| formula | symmetry | system | method | remark | result |
|---|---|---|---|---|---|
| trigonal SrInP | P3m1 | - | DFT (r2SCAN) | - | lattice constant a 4.182 Å; lattice constant c 5.679 Å |
| tetragonal InAl8 | I4/mmm | neutral In(Al) (next to 11 Al and 1 In), calculated in a cell of 27 atoms | DFT (r2SCAN) | - | mean outward shift of the defect site's first shell of neighbours 0.058 Å; largest shift of a host atom 0.083 Å |
| Sr2YCu3O6 | - | (101)-cut slab, around 11 Å in thickness, indices relative to the ordered structure's axes, outermost Cu exchanged for Zn | HSE12 | - | computed band gap 0.00 eV |
| CaMoO4 | C2/c | - | hybrid DFT (HSE06) | - | lattice constant a 5.240 Å; lattice constant c 11.46 Å |
| In3AlGaSbAs4 | Cm | - | BLYP+D3 | doubtful: it includes the strain energy of another functional's geometry | energy of mixing from In3Ga2SbAs4 and In3Al2SbAs4 in the Cm structure -3.053 meV/atom |
| rhombohedral AuAlS2(10-10) slab | R-3m | slab thickness = 10.2 Å | DFT (r2SCAN) | - | mean distance to the nearest neighbour 2.304 Å; distance between the film's outermost nuclei 9.551 Å; shortest distance between two atoms 2.248 Å |
| orthorhombic Sr2Pt2GaAl | Ibam | - | r2SCAN+SOC | - | density of states within about 0.4 eV of the Fermi level 0.522 states/eV per atom |
| orthorhombic CdZn3SeS2Te | Imm2 | - | Stillinger-Weber (force field) | - | shear modulus (Hill average) 33.68 GPa; Young's modulus (Hill average) 87.98 GPa; highest zone-centre vibration of the computed cell 425.1 cm⁻¹; energy of mixing from CdZn3Se3Te and CdZn3S3Te in the Imm2 structure -1.326 meV/atom; Poisson's ratio (Hill average) 0.306; longitudinal speed of sound in a polycrystal 4.902 km/s |